Calculated properties

Task: estimate the MS-B86bl result for In2Ga14AsP15 (Pm).
Answer: calculated largest gap near E_F 1.658 eV and calculated energy gap between occupied and unoccupied states 1.658 eV

Q: What does GGA-PBEsol give for GaInAs2 (P-4m2, no. 115)?
A: The E_form is -0.24 eV/atom.

Task: estimate the LDA result for GaCuTa4 (I422, no. 97).
Answer: density of states N(E) averaged over approximately E_F ± 0.4 eV 0.745 states/eV per atom

Q: What does r²SCAN+rVV10 give for Ge substituting for In (8-fold site) in Sr3Mg2In9 (C2/m) (1 in 18)?
A: The substitutional energy is 0.49 eV.